DFT results

formula & symmetry & theory & minimum center-to-center spacing of two waveguides at a wavelength of 633 nm [nm] \\
\hline
Ba4Zr3O10 & I4/mmm & MPB, on r2SCAN with the gap of HSE06 & 1087 \\